Simulation summary

According to PW91, the (0001) face of titanium(IV) carbide (TiC) (P6_3/mmc) (17.2 Å thick) (remark: doubtful: it includes the strain energy of another functional's geometry) has a surface energy of 1.7 J/m2. As measured, TiC (Fm-3m) has a mean surface energy of 1.19 J/m² (face).
According to PET-MAD-S 1.6 (machine-learned potential), the (11-20) face of zinc germanium dinitride (ZnGeN2) (R3m) (9.7 Å thick) has a surface energy of 1.4 J/m2.
At the PBEsol level, the (1 0 1) t-hafnium(IV) oxide surface (11.9 Å thick) (remark: doubtful: it includes the strain energy of another functional's geometry) shows a surface energy of 1.4 J/m2.
According to revPBE, the (1 1 0) rocksalt lead monotelluride surface (13.6 Å thick) (remark: doubtful: it includes the strain energy of another functional's geometry) has a surface energy of 0.2 J/m2.
According to PBEsol, the (001) surface of MnFe2 (Fmmm) (5.9 Å film) has a surface energy of 3.0 J/m2.
According to PET-OMAD-S (machine-learned potential), the (0 0 1) NaCl-type scandium monocarbide surface (9.3 Å thick) has a surface energy of 1.4 J/m2.
According to optB88-vdW, the (1 0 0) PtRu surface (Pmn2_1) (8.2 Å thick) (remark: doubtful: it includes the strain energy of another functional's geometry) has a surface energy of 2.7 J/m2.
According to r2SCAN, the (010) surface of Ti2SiGe (C2/m) (7.3 Å film) has a surface energy of 1.7 J/m2.
According to BLYP, the (110) surface of IrNiCuAl3 (P4mm) (8.4 Å film) (remark: doubtful: it includes the strain energy of another functional's geometry) has a surface energy of 0.9 J/m2.
According to optB88-vdW, the (0 0 1) anatase-type zirconium(IV) oxide surface (8.0 Å thick) has a surface energy of 1.4 J/m2. Experiment gives ZrO2 (monoclinic, P21/c) a mean surface energy of 2.9 J/m² (surface enthalpy, hydrated surface, averaged over facets, calorimetry on nanoparticles).
At the MACE-MPA-0 (machine-learned potential) level, the (11-20) surface of Hg2AsI (R3m) (9.0 Å film) shows a surface energy of 0.0 J/m2.
According to r2SCAN, the (1 0 0) monoclinic cobalt monogermanide surface (11.4 Å thick) (remark: doubtful: it includes the strain energy of another functional's geometry) has a surface energy of 1.8 J/m2.
At the PBE level, the (100) surface of Mg4ZnS5 (C2/m) (5.3 Å film) shows a surface energy of 0.9 J/m2.
At the PBEsol level, the (11-20) Be2MgAs2 surface (P-3m1) (7.5 Å thick) shows a surface energy of 0.8 J/m2.
According to PBE, the (0 1 0) SnHfO4 surface (Cmmm) (13.8 Å thick) has a surface energy of 1.1 J/m2.
At the PBEsol level, the (11-20) AgIrLa2Sb2 surface (R3m) (9.5 Å thick) (remark: doubtful: it includes the strain energy of another functional's geometry) shows a surface energy of 1.0 J/m2.
According to MACE-MPA-0 (machine-learned potential), the (11-20) MgGaInO4 surface (R3m) (5.0 Å thick) has a surface energy of 1.1 J/m2.
At the PBE level, the (0 1 0) face of silicon(IV) oxide (SiO2) (Pna2_1) (10.6 Å thick) (remark: doubtful: it includes the strain energy of another functional's geometry) shows a surface energy of 1.9 J/m2. In the lab, SiO2 (amorphous, fused silica) shows a mean surface energy of 0.3 J/m² (approximate, solid-vapour).
At the PBE level, the (0 1 0) IrTiSi2 surface (Pmc2_1) (14.0 Å thick) shows a surface energy of 1.5 J/m2.
At the PBEsol level, the (11-20) ZnMgSe2 surface (R3m) (8.2 Å thick) shows a surface energy of 0.4 J/m2.
According to PBEsol, the (11-20) MnCdTe2 surface (P3m1) (9.0 Å thick) (remark: not the ground state) has a surface energy of 0.3 J/m2.
According to MEAM (force field), the (1 1 1) L12 Cu3Pd surface (Pm-3m) (4.2 Å thick) has a surface energy of 1.3 J/m2.
According to PBEsol, the (1 0 0) PtTiSi2 surface (Pmn2_1) (3.6 Å thick) (remark: doubtful: it includes the strain energy of another functional's geometry) has a surface energy of 1.7 J/m2.
At the PBEsol level, the (11-20) AlScIn2As4 surface (P3m1) (8.4 Å thick) shows a surface energy of 0.6 J/m2.